Computed values

gaseous Ir(MeCp)(CO)2⁻, doublet, anion of: dicarbonyl(methylcyclopentadienyl)iridium; ωB97X-D3(BJ); min. Hirshfeld spin on one CO ligand: 0.14; highest Hirshfeld spin density on any one CO ligand: 0.30
gaseous IrMe(CO)2⁻, doublet, anion of: dicarbonyl(methyl)iridium; ωB97X-D3(BJ); min. Hirshfeld spin on one CO ligand: 0.10; highest Hirshfeld spin density on any one CO ligand: 0.22
gaseous IrMe(CO)4⁻, doublet, anion of: tetracarbonyl(methyl)iridium; ωB97X-D3(BJ); min. Hirshfeld spin on one CO ligand: 0.02; highest Hirshfeld spin density on any one CO ligand: 0.69
gaseous Mn(OH)(CO)3⁻, doublet, anion of: tricarbonyl(hydroxo)manganese; ωB97X-D3(BJ); min. Hirshfeld spin on one CO ligand: -0.04; highest Hirshfeld spin density on any one CO ligand: 0.06
gaseous IrCl(CO)3⁺, doublet, cation of: tricarbonylchloroiridium; ωB97X-D3(BJ); min. Hirshfeld spin on one CO ligand: 0.00; highest Hirshfeld spin density on any one CO ligand: 0.04
gaseous FeBr(CO)3⁺, quintet, cation of: bromotricarbonyliron; ωB97X-D3(BJ); min. Hirshfeld spin on one CO ligand: 0.05; highest Hirshfeld spin density on any one CO ligand: 0.06
gaseous Co(CO)2(NO)(OH2)⁺, doublet, cation of: aquadicarbonyl(nitrosyl)cobalt; ωB97X-D3(BJ); min. Hirshfeld spin on one CO ligand: 0.00; highest Hirshfeld spin density on any one CO ligand: 0.01; Hirshfeld spin population on the nitrosyl ligand: -0.84; Hirshfeld spin population on the aqua ligand: 0.04
gaseous Ru(C2Me2)(CO)3⁻, doublet, anion of: (2-butyne)tricarbonylruthenium; ωB97X-D3(BJ); min. Hirshfeld spin on one CO ligand: 0.09; highest Hirshfeld spin density on any one CO ligand: 0.15
gaseous Mo(C4H6)(CO)2⁻, doublet, anion of: (butadiene)dicarbonylmolybdenum; ωB97X-D3(BJ); min. Hirshfeld spin on one CO ligand: 0.00; highest Hirshfeld spin density on any one CO ligand: 0.38
gaseous Ni(C2Me2)(CO)3⁺, doublet, cation of: (2-butyne)tricarbonylnickel; ωB97X-D3(BJ); min. Hirshfeld spin on one CO ligand: 0.00; highest Hirshfeld spin density on any one CO ligand: 0.03
gaseous IrH(CO)2⁻, doublet, anion of: dicarbonylhydridoiridium; ωB97X-D3(BJ); min. Hirshfeld spin on one CO ligand: 0.08; highest Hirshfeld spin density on any one CO ligand: 0.23
gaseous MnH(CO)4⁻, doublet, anion of: tetracarbonylhydridomanganese; ωB97X-D3(BJ); min. Hirshfeld spin on one CO ligand: 0.00; highest Hirshfeld spin density on any one CO ligand: 0.16
gaseous RhF(CO)3⁻, doublet, anion of: tricarbonylfluororhodium; ωB97X-D3(BJ); min. Hirshfeld spin on one CO ligand: 0.18; highest Hirshfeld spin density on any one CO ligand: 0.19
gaseous PtCl(CO)2, name: dicarbonylchloroplatinum; ωB97X-D3(BJ); min. Hirshfeld spin on one CO ligand: 0.10; highest Hirshfeld spin density on any one CO ligand: 0.12
gaseous Mo(C2H4)(CO)3⁻, doublet, anion of: tricarbonyl(ethylene)molybdenum; ωB97X-D3(BJ); min. Hirshfeld spin on one CO ligand: -0.02; highest Hirshfeld spin density on any one CO ligand: 0.30
gaseous Rh(MeCp)(CO)2⁻, doublet, anion of: dicarbonyl(methylcyclopentadienyl)rhodium; ωB97X-D3(BJ); min. Hirshfeld spin on one CO ligand: 0.13; highest Hirshfeld spin density on any one CO ligand: 0.20
gaseous Fe(C2H4)(CO)3, name: tricarbonyl(ethylene)iron; ωB97X-D3(BJ) (remark: a ground state's spin is unsure); min. Hirshfeld spin on one CO ligand: -0.04; highest Hirshfeld spin density on any one CO ligand: 0.04